Simulation summary

* monoclinic C4H3BrN2 in P21/c, no. 14, at a pressure of 3 GPa: r²SCAN+D4 hole eff. mass (directional harmonic avg.) 1.458 m0
* monoclinic Ga2F3 in C2/m, no. 12, at a pressure of 8 GPa: PBEsol (remark: doubtful: two programs disagree under PBEsol) hole eff. mass (directional harmonic avg.) 1.637 m0
* rhombohedral CsMoBr6 in R-3m, no. 166: MS0 hole eff. mass (directional harmonic avg.) 7.386 m0, highest spin moment of any atom 0.918 μB
* orthorhombic ordered In0.25Al0.75P0.75Sb0.25 in Pmm2, no. 25, uniaxial strain ∥ [001]: +1%: PBEsol (remark: doubtful) hole eff. mass (directional harmonic avg.) 0.249 m0